DFT results

r2SCAN+rVV10 run on tetragonal SnZnO2 in P4mm finished: electron band mass = 0.52 m0
GW (G0W0@PBE) run on tetragonal AlInScN3 in I4mm, uniaxial strain ε = +2% along [110] finished: theoretical band gap = 2.01 eV
GLLB-SC run on monoclinic Ge2BiSb3S8 in Cm finished: hole effective mass mh* harmonically averaged over directions = 0.789 m0
GGA-PBE run on cubic perovskite CaKCl3 finished: theoretical density = 1.956 g/cc, mean nearest-neighbour distance = 2.924 Å, a = 5.400 Å, average distance from the Ca site to its 6 nearest neighbors = 2.700 Å [lab value: CaKCl3 (chlorocalcite, Pnma): density 2.155 g/cm³ (calculated from unit cell, X-ray)]
GGA-PBEsol run on tetragonal ordered HfGe0.5Si0.5O4 in P-4m2 finished: electron band mass = 0.71 m0
PET-OMat-S (machine-learned potential) run on tetragonal VTaS5 in I4mm, at 1.5 gigapascals finished: volume = 31.1 Å³/atom
GGA-PBE run on tetragonal NbAlPbLaO6 in P4/nmm finished: density of states within about 0.4 eV of the Fermi energy = 0.268 states/eV per atom, relative energy vs. F-43m ordering = -22.13 meV per atom
GGA-PBEsol run on Sn3Sb2 in Pn-3m, -1% biaxial strain in the (001) plane finished: strain-induced change in total energy = 0.136 meV per atom, ⟨σ∥⟩ (tension positive) = -0.136 GPa
PET-OMat-S (machine-learned potential) run on orthorhombic Co2Fe3Ti in Cmmm, -3% (010) biaxial strain finished: strain-induced change in total energy = 21.18 meV per atom, ⟨σ∥⟩ (tension positive) = -10.01 GPa
MACE-MPA-0 (machine-learned potential) run on rhombohedral Sn3TiS8 in R-3m finished: elastic constant C44 = 22.89 GPa, ν_VRH = 0.267, polycrystalline longitudinal elastic wave velocity vl = 4.580 km s⁻¹, polycrystalline transverse sound velocity = 2.582 km s⁻¹, Debye temperature from elastic constants = 301.1 K
GGA-PBE run on TiOCl, two-dimensional (2D) nanosheet finished: vacuum work function = 4.95 eV
SevenNet-0 (machine-learned potential) run on rhombohedral AlScO3 in R32, R3 atomic arrangement with 29% mixed pairs finished: arithmetic mean of the Voigt and Reuss shear moduli = 87.85 GPa, Hill-averaged Young's modulus = 229.7 GPa, largest normal-mode wavenumber at the simulation cell's Brillouin-zone center = 745.1 cm⁻¹, relative energy vs. R3c ordering = 24.92 meV per atom, ν_VRH = 0.307, polycrystalline longitudinal elastic wave velocity vl = 9.037 km s⁻¹ [lab value: AlScO3 (perovskite, Pnma): shear modulus 140 GPa (isotropic aggregate value), longitudinal speed of sound 10.08 km/s (isotropic aggregate value)]
GGA-PBE run on GeBiSbTe4, two-dimensional (2D) nanosheet finished: electron band mass = 0.11 m0
MACE-MPA-0 (machine-learned potential) run on orthorhombic Hf3SrBa2O9 in Cmmm finished: volume = 14.6 Å³/atom
r²SCAN run on K2NiF4-type ZrSr2O4, +1.6% (001) biaxial strain finished: a = 4.189 Å, c-axis lattice parameter = 12.66 Å, theoretical density = 4.941 g/cc, mean nearest-neighbour distance = 2.178 Å, min. Zr–1NN distance = 2.094 Å, longest Zr bond length in the first coordination shell = 2.094 Å
GGA-PBE run on cubic W3Ta in Fm-3m finished: volume = 16.5 Å³/atom